Calculated properties

| Compound | Space group | Case | Functional | Remark | Result |
|---|---|---|---|---|---|
| TaN | Fm-3m, #225 | freestanding (100) thin film (t = 1.76 nm), 8-atomic-layer-thick film | RPBE on rescaled r²SCAN geometries | not checked against measurements | formation energy per atom relative to the parent bulk crystal at 0 K 0.017 eV per atom; energy relative to bulk, normalised to the nominal surface area (T = 0 K) 0.23 J/m2 |
| OsAl | Pm-3m, #221 | freestanding (110) thin film (t = 1.91 nm), 9-atomic-layer-thick film | DFT-r2SCAN | not checked against measurements | formation energy per atom relative to the parent bulk crystal at 0 K 0.234 eV per atom; energy relative to bulk, normalised to the nominal surface area (T = 0 K) 2.65 J/m2 |
| Pd2Al3 | P-3m1 | free-standing 0.52 nm thick (0001) film, 5 atomic layers, both faces Al-terminated and cut 1.02 Å above the next Pd layer | PBEsol on rescaled r²SCAN geometries | not checked against measurements | formation energy per atom relative to the parent bulk crystal at 0 K 0.588 eV per atom; energy relative to bulk, normalised to the nominal surface area (T = 0 K) 1.54 J/m2 |
| Al2Sc | Fd-3m, #227 | freestanding (110) thin film (t = 1.16 nm), 9-atomic-layer slab with two Al-terminated surfaces | PBEsol on rescaled r²SCAN geometries | not checked against measurements | excess energy with respect to bulk at 0 K with metallic aluminum as the reference for surplus atoms 0.285 eV per atom; nominal-area surface energy γ (0 K, excess atoms at the chemical potential of bulk Al metal) 1.48 J/m2 |
| NbP | I4_1md, #109 | free-standing [110] nanowire (d = 1.58 nm), Nb29P29 per period, 58 atoms in total | RPBE on rescaled r²SCAN geometries | not checked against measurements; partly reconstructed from the ideal cut | formation energy per atom relative to the parent bulk crystal at 0 K 0.498 eV per atom; energy relative to bulk, normalised to the nominal surface area (T = 0 K) 1.94 J/m2 |
| Ta2Si | I4/mcm, #140 | free-standing [001] nanowire (d = 0.85 nm), Ta12Si6 per period, 18 atoms in total | RPBE on rescaled r²SCAN geometries | not checked against measurements | formation energy per atom relative to the parent bulk crystal at 0 K 1.373 eV per atom; energy relative to bulk, normalised to the nominal surface area (T = 0 K) 2.87 J/m2 |
| Pd2Si | P-62m, #189 | free-standing [2-1-10] nanowire (d = 0.96 nm), Pd22Si11 per period, 33 atoms in total | PBEsol on rescaled r²SCAN geometries | not checked against measurements; partly reconstructed from the ideal cut | formation energy per atom relative to the parent bulk crystal at 0 K 0.687 eV per atom; energy relative to bulk, normalised to the nominal surface area (T = 0 K) 1.89 J/m2 |
| ZrN | Fm-3m | free-standing 1.13 nm thick (110) film, 7 atomic layers | RPBE on rescaled r²SCAN geometries | not checked against measurements | formation energy per atom relative to the parent bulk crystal at 0 K 0.315 eV per atom; energy relative to bulk, normalised to the nominal surface area (T = 0 K) 2.35 J/m2 |
| HfSi2 | Cmcm, #63 | free-standing [100] nanowire (d = 0.58 nm), Hf2Si4 per period, 6 atoms in total | DFT-r2SCAN | not checked against measurements; magnetic here, unlike the bulk, perhaps spuriously | formation energy per atom relative to the parent bulk crystal at 0 K 1.557 eV per atom; energy relative to bulk, normalised to the nominal surface area (T = 0 K) 2.24 J/m2 |
| Re | P6_3/mmc, #194 | free-standing [10-10] nanowire (d = 0.77 nm), 15 atoms/cell | PBEsol on rescaled r²SCAN geometries | not checked against measurements | formation energy per atom relative to the parent bulk crystal at 0 K 1.802 eV per atom; energy relative to bulk, normalised to the nominal surface area (T = 0 K) 3.79 J/m2 |
| Ni2Al3 | P-3m1, #164 | freestanding (11-20) thin film (t = 0.4 nm), 2-atomic-layer-thick film | RPBE on rescaled r²SCAN geometries | not checked against measurements | formation energy per atom relative to the parent bulk crystal at 0 K 0.662 eV per atom; energy relative to bulk, normalised to the nominal surface area (T = 0 K) 1.52 J/m2 |
| Ni | Fm-3m | free-standing 0.69 nm thick (100) film, 4 atomic layers | RPBE on rescaled PBEsol geometries | not checked against measurements | formation energy per atom relative to the parent bulk crystal at 0 K 0.386 eV per atom; energy relative to bulk, normalised to the nominal surface area (T = 0 K) 1.96 J/m2 |
| Ni2Si | Pnma, #62 | free-standing [100] nanowire (d = 0.81 nm), Ni16Si8 per period, 24 atoms in total | DFT-r2SCAN | not checked against measurements; partly reconstructed from the ideal cut | formation energy per atom relative to the parent bulk crystal at 0 K 0.774 eV per atom; energy relative to bulk, normalised to the nominal surface area (T = 0 K) 2.36 J/m2 |
| Ti | P6_3/mmc, #194 | freestanding (0001) thin film (t = 0.93 nm), 4-atomic-layer-thick film | DFT-r2SCAN | not checked against measurements; the relaxation wasn't fully converged; magnetic here, unlike the bulk, perhaps spuriously | formation energy per atom relative to the parent bulk crystal at 0 K 0.461 eV per atom; energy relative to bulk, normalised to the nominal surface area (T = 0 K) 1.98 J/m2 |
| RhSi | Pnma | free-standing 1.28 nm thick (001) film, 16 atomic layers, both faces Si-terminated and cut 0.93 Å above the next Rh layer | RPBE on rescaled r²SCAN geometries | not checked against measurements | formation energy per atom relative to the parent bulk crystal at 0 K 0.255 eV per atom; energy relative to bulk, normalised to the nominal surface area (T = 0 K) 1.87 J/m2 |